{"formula": "gas-phase reaction InMe2(iPr) → InHMe2 + propene", "xc": "transition-state theory on r2SCAN-D4//PBE0-D3(BJ)", "remark": "not checked against measurements", "log10 of the high-pressure rate constant in s⁻¹ (200 °C)": -2.7, "log10 of the high-pressure rate constant in s⁻¹ (300 °C)": 0.0, "log10 of the high-pressure rate constant in s⁻¹ (400 °C)": 1.9}
{"formula": "gas-phase reaction Mo(NEtMe)4 → Mo(NHMe)(NEtMe)3 + C2H4", "xc": "transition-state theory on ωB97M-V//PBE0-D3(BJ)", "remark": "not checked against measurements", "log10 of the high-pressure rate constant in s⁻¹ (200 °C)": -17.4, "log10 of the high-pressure rate constant in s⁻¹ (300 °C)": -11.9, "log10 of the high-pressure rate constant in s⁻¹ (400 °C)": -8.1}
{"formula": "gas-phase reaction SbH2(SMe) → SbH + MeSH", "xc": "transition-state theory on r2SCAN-D4//PBE0-D3(BJ)", "remark": "not checked against measurements; the products need a change of spin", "log10 of the high-pressure rate constant in s⁻¹ (200 °C)": -2.6, "log10 of the high-pressure rate constant in s⁻¹ (300 °C)": 0.2, "log10 of the high-pressure rate constant in s⁻¹ (400 °C)": 2.2}
{"formula": "gas-phase reaction SiMe3(NHiPr) → SiHMe3 + HN=CMe2", "xc": "transition-state theory on PBE0-D3(BJ)", "remark": "not checked against measurements", "log10 of the high-pressure rate constant in s⁻¹ (200 °C)": -21.5, "log10 of the high-pressure rate constant in s⁻¹ (300 °C)": -15.5, "log10 of the high-pressure rate constant in s⁻¹ (400 °C)": -11.3}
{"formula": "gas-phase reaction SbH2(NHtBu) → SbH2(NH2) + Me2C=CH2", "xc": "transition-state theory on CCSD(T)//PBE0-D3(BJ)", "remark": "not checked against measurements", "log10 of the high-pressure rate constant in s⁻¹ (200 °C)": -17.0, "log10 of the high-pressure rate constant in s⁻¹ (300 °C)": -11.6, "log10 of the high-pressure rate constant in s⁻¹ (400 °C)": -7.9}
{"formula": "gas-phase reaction AlH2(OEt) → AlH3 + MeCHO", "xc": "transition-state theory on ωB97M-V//PBE0-D3(BJ)", "remark": "not checked against measurements; the saddle lies below the separated products", "log10 of the high-pressure rate constant in s⁻¹ (200 °C)": -4.6, "log10 of the high-pressure rate constant in s⁻¹ (300 °C)": -0.8, "log10 of the high-pressure rate constant in s⁻¹ (400 °C)": 1.5}
{"formula": "gas-phase reaction Si(OMe)3(OEt) → SiH(OMe)3 + MeCHO", "xc": "transition-state theory on r2SCAN-D4//PBE0-D3(BJ)", "remark": "not checked against measurements", "log10 of the high-pressure rate constant in s⁻¹ (200 °C)": -19.3, "log10 of the high-pressure rate constant in s⁻¹ (300 °C)": -13.6, "log10 of the high-pressure rate constant in s⁻¹ (400 °C)": -9.7}
{"formula": "gas-phase reaction AsH2(OEt) → AsH + EtOH", "xc": "transition-state theory on PBE0-D3(BJ)", "remark": "not checked against measurements; the products need a change of spin", "log10 of the high-pressure rate constant in s⁻¹ (200 °C)": -9.3, "log10 of the high-pressure rate constant in s⁻¹ (300 °C)": -5.3, "log10 of the high-pressure rate constant in s⁻¹ (400 °C)": -2.5}
{"formula": "gas-phase reaction ZrCl3(OiPr) → ZrCl3(OH) + propene", "xc": "transition-state theory on ωB97M(2)//PBE0-D3(BJ)", "remark": "not checked against measurements", "log10 of the high-pressure rate constant in s⁻¹ (200 °C)": -11.3, "log10 of the high-pressure rate constant in s⁻¹ (300 °C)": -6.9, "log10 of the high-pressure rate constant in s⁻¹ (400 °C)": -3.8}
{"formula": "gas-phase reaction Ti(OMe)3(OiPr) → Ti(OH)(OMe)3 + propene", "xc": "transition-state theory on CCSD(T)//PBE0-D3(BJ)", "remark": "not checked against measurements", "log10 of the high-pressure rate constant in s⁻¹ (200 °C)": -14.5, "log10 of the high-pressure rate constant in s⁻¹ (300 °C)": -9.6, "log10 of the high-pressure rate constant in s⁻¹ (400 °C)": -6.2}
{"formula": "gas-phase reaction Si(iPr)(NMe2)3 → SiH(NMe2)3 + propene", "xc": "transition-state theory on r2SCAN-D4//PBE0-D3(BJ)", "remark": "not checked against measurements", "log10 of the high-pressure rate constant in s⁻¹ (200 °C)": -24.5, "log10 of the high-pressure rate constant in s⁻¹ (300 °C)": -18.0, "log10 of the high-pressure rate constant in s⁻¹ (400 °C)": -13.4}
{"formula": "gas-phase reaction BCl2(NHMe) → BHCl2 + HN=CH2", "xc": "transition-state theory on ωB97M-V//PBE0-D3(BJ)", "remark": "not checked against measurements", "log10 of the high-pressure rate constant in s⁻¹ (200 °C)": -17.6, "log10 of the high-pressure rate constant in s⁻¹ (300 °C)": -12.3, "log10 of the high-pressure rate constant in s⁻¹ (400 °C)": -8.5}
{"formula": "the gas-phase reaction Hf(iPr)4 → HfH(iPr)3 + propene", "xc": "transition-state theory on ωB97M-V//PBE0-D3(BJ)", "remark": "not checked against measurements; the saddle lies below the separated products", "log10 of the high-pressure rate constant in s⁻¹ (200 °C)": -0.1, "log10 of the high-pressure rate constant in s⁻¹ (300 °C)": 2.1, "log10 of the high-pressure rate constant in s⁻¹ (400 °C)": 3.7}
{"formula": "gas-phase reaction BH2(OiPr) → BH3 + Me2CO", "xc": "transition-state theory on CCSD(T)//PBE0-D3(BJ)", "remark": "not checked against measurements; the saddle lies below the separated products", "log10 of the high-pressure rate constant in s⁻¹ (200 °C)": -7.4, "log10 of the high-pressure rate constant in s⁻¹ (300 °C)": -3.6, "log10 of the high-pressure rate constant in s⁻¹ (400 °C)": -1.0}
{"formula": "gas-phase reaction Cd(OEt)2 → CdH(OEt) + MeCHO", "xc": "transition-state theory on PBE0-D3(BJ)", "remark": "not checked against measurements", "log10 of the high-pressure rate constant in s⁻¹ (200 °C)": -1.9, "log10 of the high-pressure rate constant in s⁻¹ (300 °C)": 0.7, "log10 of the high-pressure rate constant in s⁻¹ (400 °C)": 2.6}
{"formula": "gas-phase reaction BiH2(NCO) → BiH + HNCO", "xc": "transition-state theory on ωB97M-V//PBE0-D3(BJ)", "remark": "not checked against measurements; the products need a change of spin", "log10 of the high-pressure rate constant in s⁻¹ (200 °C)": -4.3, "log10 of the high-pressure rate constant in s⁻¹ (300 °C)": -1.2, "log10 of the high-pressure rate constant in s⁻¹ (400 °C)": 1.0}
{"formula": "gas-phase reaction La(NiPr2)3 → LaH(NiPr2)2 + iPrN=CMe2", "xc": "transition-state theory on r2SCAN-D4//PBE0-D3(BJ)", "remark": "not checked against measurements; the saddle lies below the separated products", "log10 of the high-pressure rate constant in s⁻¹ (200 °C)": 1.0, "log10 of the high-pressure rate constant in s⁻¹ (300 °C)": 4.6, "log10 of the high-pressure rate constant in s⁻¹ (400 °C)": 6.1}
{"formula": "gas-phase reaction Al(iBu)Cl2 → AlHCl2 + Me2C=CH2", "xc": "transition-state theory on CCSD(T)//PBE0-D3(BJ)", "remark": "not checked against measurements", "log10 of the high-pressure rate constant in s⁻¹ (200 °C)": -1.8, "log10 of the high-pressure rate constant in s⁻¹ (300 °C)": 0.7, "log10 of the high-pressure rate constant in s⁻¹ (400 °C)": 2.5}
{"formula": "gas-phase reaction SnMe3Et → SnHMe3 + C2H4", "xc": "transition-state theory on ωB97M(2)//PBE0-D3(BJ)", "remark": "not checked against measurements", "log10 of the high-pressure rate constant in s⁻¹ (200 °C)": -24.6, "log10 of the high-pressure rate constant in s⁻¹ (300 °C)": -17.9, "log10 of the high-pressure rate constant in s⁻¹ (400 °C)": -13.3}
{"formula": "gas-phase reaction GeCl3(NHEt) → GeCl3(NH2) + C2H4", "xc": "transition-state theory on CCSD(T)//PBE0-D3(BJ)", "remark": "not checked against measurements", "log10 of the high-pressure rate constant in s⁻¹ (200 °C)": -19.9, "log10 of the high-pressure rate constant in s⁻¹ (300 °C)": -14.0, "log10 of the high-pressure rate constant in s⁻¹ (400 °C)": -9.8}
{"formula": "gas-phase reaction InH2(OMe) → InH3 + HCHO", "xc": "transition-state theory on ωB97M(2)//PBE0-D3(BJ)", "remark": "not checked against measurements", "log10 of the high-pressure rate constant in s⁻¹ (200 °C)": -1.2, "log10 of the high-pressure rate constant in s⁻¹ (300 °C)": 1.3, "log10 of the high-pressure rate constant in s⁻¹ (400 °C)": 3.1}
{"formula": "gas-phase reaction SiCl3(O2CH) → SiHCl3 + CO2", "xc": "transition-state theory on ωB97M(2)//PBE0-D3(BJ)", "remark": "not checked against measurements", "log10 of the high-pressure rate constant in s⁻¹ (200 °C)": -13.9, "log10 of the high-pressure rate constant in s⁻¹ (300 °C)": -9.2, "log10 of the high-pressure rate constant in s⁻¹ (400 °C)": -5.9}
{"formula": "the gas-phase reaction AlH2(NEt2) → AlH + HNEt2", "xc": "transition-state theory on ωB97M(2)//PBE0-D3(BJ)", "remark": "not checked against measurements; the program warned about an electronic state", "log10 of the high-pressure rate constant in s⁻¹ (200 °C)": -18.2, "log10 of the high-pressure rate constant in s⁻¹ (300 °C)": -12.7, "log10 of the high-pressure rate constant in s⁻¹ (400 °C)": -8.8}
{"formula": "gas-phase reaction AsH2(NiPr2) → AsH3 + iPrN=CMe2", "xc": "transition-state theory on ωB97M(2)//PBE0-D3(BJ)", "remark": "not checked against measurements", "log10 of the high-pressure rate constant in s⁻¹ (200 °C)": -15.2, "log10 of the high-pressure rate constant in s⁻¹ (300 °C)": -10.2, "log10 of the high-pressure rate constant in s⁻¹ (400 °C)": -6.6}